First-principles data

| compound | space group | system | measured | theory | remark | result |
|---|---|---|---|---|---|---|
| calcium copper manganese arsenide Ca$_3$Cu$_2$Mn$_2$As$_4$ | P-3m1 | Zn$_{\mathrm{As}}$ (3-fold site), 1-in-12 replacement | - | PBEsol | doubtful | M$_{tot}$ per cell 0.320 Bohr magnetons |
| nickel thallium osmium oxide NiTl$_2$OsO$_6$ | Fm-3m | Cr$_{\mathrm{Ni}}$, 1-in-4 replacement | - | SCAN+rVV10 | not the ground state; doubtful: the moment doesn't fit the electron count, so bands are partly filled on this k-mesh | M$_{tot}$ per cell 7.778 Bohr magnetons; largest local spin magnetic moment μ$_{spin}$ 2.661 Bohr magnetons |
| FePd3 | I4/mmm | - | FePd3 (Cu3Au (L1_2) type, ordered, Pm-3m): ordered moment = 3 μB (for Fe, extrapolated to 0 K, neutron diffraction and magnetization) | r2SCAN | - | average DOS within approximately ±0.2 eV of the Fermi level 0.524 states/eV per atom; mean Fermi speed 4.001 10⁵ m/s; degree of spin polarisation around E$_F$ -41.15 %; largest local spin magnetic moment μ$_{spin}$ 3.540 Bohr magnetons |
| V-Fe-Pd-Pt compound VFe$_2$Pd$_4$Pt$_2$ | C2/m | - | - | MACE-MPA-0 (machine-learned potential) | - | E$_{form}$ -0.25 eV per atom |
| Ir-Pd-Cu-Ga compound IrPdCuGa | F-43m | neutral Va$_{\mathrm{Pd}}$, 32-atom simulation cell | - | HISS | - | average DOS within approximately ±0.4 eV of the Fermi level 0.238 states/eV per atom |
| Ca-Sc-Cu compound CaSc$_2$Cu$_9$ | C2/m | neutral Cu$_{\mathrm{Sc}}$, relative to the pure elements, supercell of 36 atoms | - | HSE06 | doubtful: it includes the strain energy of another functional's geometry | E$_f$ 0.29 eV |
| C2 Hf1 N1 Ti2 | I4mm | (110) facet, 6.6 Å slab | - | HSE06 | - | electron work function 3.44 eV |
| Pb2CGe | R3m | (11-20) surface, 4.0 Å film | - | r2SCAN | - | IP 4.58 eV |
| zirconium copper aluminum silicide Zr$_3$CuAl$_3$Si$_2$ | P31m | Zn$_{\mathrm{Al}}$, 1-in-9 replacement | - | HSEsol | - | average DOS within approximately ±0.4 eV of the Fermi level 0.303 states/eV per atom |
| NbMoS2Se2 | Pm | - | - | rVV10 | - | average DOS within approximately ±0.4 eV of the Fermi level 0.399 states/eV per atom |
| Ca1 N4 P2 | Cc | neutral Va$_{\mathrm{Ca}}$, relative to the pure elements, supercell of 28 atoms | - | r2SCAN | - | E$_f$ 7.91 eV |
| As1 Nb1 P2 Ta2 | - | (010) surface slab, ~15 Å thick ({10-10} of the parent hexagonal lattice), outermost Ta replaced by V | - | HSE06 | doubtful | electron work function 4.23 eV |
| Al1 H1 Si1 Sr1 | P3m1 | (11-20) facet, 16.8 Å slab | - | HLE17 | - | conduction band minimum below the vacuum level 3.71 eV |
| C14 TaCo2 | P63/mmc | Zr substituting for Co (site 1 of 2), 1 in 24 | - | r2SCAN | - | a-axis lattice constant 4.841 Å; unit-cell parameter c 7.775 Å; mean dopant–neighbour distance over the 6 closest atoms 2.538 Å; relative change in volume per atom 2.517 % |
| indium rhodium fluoride InRhF$_6$ | C2/m | two-dimensional crystal, 2 monolayers | - | r2SCAN+D3(BJ) | - | electron effective mass 1.56 m_e |
| manganese cobalt boride Mn$_2$Co$_{21}$B$_6$ | Fm-3m | - | - | r2SCAN+rVV10 | - | average DOS within approximately ±0.4 eV of the Fermi level 0.932 states/eV per atom; degree of spin polarisation around E$_F$ -53.73 %; largest local spin magnetic moment μ$_{spin}$ 3.542 Bohr magnetons |